Computed values

* CaSn2S3 in P-3m1, #164, in the unit cell of CaSn2Se3: r²SCAN lowest Γ-point phonon frequency excluding acoustic modes (imaginary reported as negative) -78.86 cm-1
* GaAlAs2 in P2/m, #10: PBEsol lowest Γ-point phonon frequency excluding acoustic modes (imaginary reported as negative) 49.51 cm-1, κ_l,avg (300 K) 21.79 W/m·K, κ_l,avg (300 K, no isotope scattering) 22.04 W/m·K; vs observed: Al0.5Ga0.5As (alloy, F-43m): thermal conductivity = 11 W/(m K) (alloy)
* VGe2W3 in P4/mmm, #123: vdW-DF3-opt2 mean density of states in a window of roughly ±0.2 eV centred on E_F 0.624 states/eV per atom
* WMoS3Se in P3m1, #156, +1.2% [0001] uniaxial strain: GFN1-xTB (tight binding) (remark: doubtful: it relaxed to a cell whose proportions differ from the given one's by over 8%) energy relative to the unstrained structure 0.638 meV atom⁻¹, stress along the uniaxial loading direction (positive for tension) 0.935 GPa
* Hf3Co6Al2In in Immm: r²SCAN mean density of states in a window of roughly ±0.4 eV centred on E_F 0.424 states/eV per atom, spin polarization around the Fermi energy 47.48 %, maximum zone-centre phonon frequency ω_max of the modelled cell 309.8 cm-1, maximum atom-resolved spin moment 0.801 Bohr magnetons, energy relative to the composition-weighted average of HfCo2Al and HfCo2In in their Fm-3m forms 6.294 meV atom⁻¹
* VPtO4 in I41md: r²SCAN (remark: not the ground state; without LO-TO splitting) highest phonon wavenumber at q = 0 (without LO–TO splitting) 768 cm-1
* V2WIn in P4/mmm, #123: r²SCAN lowest Γ-point phonon frequency excluding acoustic modes (imaginary reported as negative) 123.2 cm-1
* Ba2PbSnO6 in C2/m, #12: PET-MAD-S 1.6+D3(BJ) (machine-learned potential) lowest Γ-point phonon frequency excluding acoustic modes (imaginary reported as negative) -26.81 cm-1
* Mo4Cu in I4/m, #87: PET-OMat-S (machine-learned potential) (remark: without LO-TO splitting) highest phonon wavenumber at q = 0 (without LO–TO splitting) 222 cm-1
* Ni2Sn3 in P63/mmc, #194: rMS-RPBEl ΔH_f -0.25 eV/atom
* HfZrTi2N4 in Cmmm, #65: rSCAN (remark: doubtful: it includes the strain energy of another functional's geometry) ΔH_f -1.95 eV/atom
* TiSi (titanium monosilicide) in Fm-3m, #225: HSE06 mean density of states in a window of roughly ±0.4 eV centred on E_F 0.215 states/eV per atom, maximum zone-centre phonon frequency ω_max of the modelled cell 412.9 cm-1
* AcF2I in P-3m1, #164: rVV10 computed energy band gap 4.14 eV
* Nb2AgCl12 in P-1: r2SCAN+D3(BJ)-ATM average volume per atom 25.4 Å3/atom
* Li2GaVO4 in I-4: PBEsol electron band mass 0.64 m_e
* LiLa2AuO2Se2 in P-4m2, #115, (001) in-plane biaxial strain of +0.8%: r²SCAN energy relative to the unstrained structure 1.028 meV atom⁻¹, mean biaxial stress (tension positive) 1.052 GPa
* Cd6SeTe5 in R3, #146: r²SCAN electron band mass 0.09 m_e
* ScInN2 in R3m, #160, -0.75% [0001] uniaxial strain: PBEsol lowest Γ-point phonon frequency excluding acoustic modes (imaginary reported as negative) 107.1 cm-1
* ScInNb2S8 in P2, #3: r²SCAN (remark: doubtful: the cell and its end members may not have kept one structure) energy relative to the composition-weighted average of ScNbS4 and InNbS4 in their P2/c forms 5.043 meV atom⁻¹
* Y6P3Te2S in C2/m, #12: HSE06 ΔH_f -1.88 eV/atom
* Ca3GeO in Imma, #74: PET-MAD-S 1.6 (machine-learned potential) maximum zone-centre phonon frequency ω_max of the modelled cell 390.2 cm-1
* ZnIn4P4Se in R3m, #160: RS-DDH+SOC computed energy band gap 1.16 eV
* CrMo2Pd6Zn3 in Cmmm: r²SCAN (remark: not the ground state) theoretical density 10.30 g cm⁻³, average distance from each atom to its closest neighbor 2.626 Å, cell parameter a 3.939 Å, b 11.95 Å, lattice constant c 7.390 Å, average distance from the Pd site to its 12 nearest neighbors 2.741 Å
* MgY3S in Pm-3m, #221: SCAN mean density of states in a window of roughly ±0.2 eV centred on E_F 0.678 states/eV per atom